yttrium orthoaluminate [R-3c], (0001) biaxial strain, ε = -1.2% by HSE06 → computed band gap 6.89 eV
Mg6ZrS8 [Fm-3m] by evGW@r2SCAN → computed band gap 4.06 eV
HfZrSe2Te2 [P-3m1] by rVV10 → density of states within about 0.2 eV of the Fermi level 0.269 states/eV per atom, shear modulus (Hill average) 19.95 GPa, Young's modulus (Hill average) 49.38 GPa, elastic constant C11 82.02 GPa, elastic constant C12 16.88 GPa, elastic constant C13 13.36 GPa
Tl2H2I3Br [Fmm2], +0.5% biaxial strain in the (001) plane by PET-MAD-S 1.6 (machine-learned potential) (remark: without LO-TO splitting) → highest zone-center phonon frequency 1302 cm⁻¹
Pb3SeTe2 [Immm] by PET-OMat-S (machine-learned potential) → volume 33.6 Å³ per atom
RuAuBi2O6 [R3] by WC → density of states within about 0.2 eV of the Fermi level 0.487 states/eV per atom, spin polarisation near the Fermi level -4.31 %, largest spin moment on one atom 0.164 μB
Li2CdGeSe2Te2 [Fmm2], +2% (010) biaxial strain, out-of-plane dimension fixed by HSE06 → lowest optical phonon at the zone centre (negative if imaginary) 45.82 cm⁻¹
MoHgInF6 [P312], in the unit cell of MoZnInF6 by PBEsol → net magnetic moment 0.33 μB per atom
germanium(IV) sulfide [P3_121] by HSE06 → lowest optical phonon at the zone centre (negative if imaginary) 52.26 cm⁻¹
Co3Ni5 [P2/m] by PBEsol+SOC → net magnetic moment 1.02 μB per atom
BaMgCu [P4/nmm] by r2SCAN+rVV10 → density of states within about 0.2 eV of the Fermi level 0.704 states/eV per atom
InAl4P3As2 [R3m], at 4.5 GPa by PBEsol → volume 21.2 Å³ per atom